DFT results

formula & system & theory & remark & height-matched single-line IR intensity gained per simulation cell [km/mol] \\
\hline
bare low-quartz SiO$_{2}$(0001) closed by Si-O-Si bridges & gain peak (mostly the antisymmetric deformation of CH3 bonded to N; the higher in wavenumber of 2 such) in the infrared difference spectrum (after less before, reacting groups only, field normal to the surface, 20 cm-1 line width) of the step SiMe3(NMe2) → SiMe3* + NMe2*, 1.4 nm² cell & r2SCAN+rVV10 & not checked against measurements; the product may have lower forms & 5.2 \\